{"compound": "GeSnO2", "space_group": "Pma2", "method": "rev-vdW-DF2", "a [Å]": 4.464, "b-axis length [Å]": 5.303, "length of lattice vector c [Å]": 5.645, "ρ_calc [g/cm³]": 5.550, "average nearest-neighbor distance [Å]": 1.994}